First-principles data

a-Ga₂O₃, O atom (neighbours Ga at 1.83 Å (which has 3 O), Ga at 1.89 Å (3 O), Ga at 2.01 Å (6 O); 2.16 Å from the defect) at an O vacancy holding one H (charge 0; as H on metal; the missing O was bonded to 3 Ga; nearest metals Ga at 1.4 Å, Ga at 1.8 Å, Ga at 2.6 Å, Ga at 3.4 Å and Ga at 3.5 Å) by r²SCAN (remark: a learned potential made the glass; this form is never the stable one in HSE06) -> s-projected atomic spin population (PAW sphere) 0.005 electrons, spin-up minus spin-down p occupancy of the atom's PAW sphere 0.067 electrons
amorphous indium gallium zinc oxide with an atomic ratio of In:Ga:Zn = 1:4:1, O atom (neighbours Ga at 1.82 Å (which has 4 O), Ga at 1.85 Å (4 O), Zn at 2.05 Å (5 O); 2.32 Å from the defect) at interstitial H (charge 0; as H on metal; nearest metals Zn at 1.7 Å, Ga at 2.1 Å, Ga at 2.6 Å, Ga at 2.7 Å and Ga at 3.1 Å) by r²SCAN (remark: a learned potential made the glass; this form is never the stable one in HSE06) -> s-projected atomic spin population (PAW sphere) 0.005 electrons, spin-up minus spin-down p occupancy of the atom's PAW sphere 0.081 electrons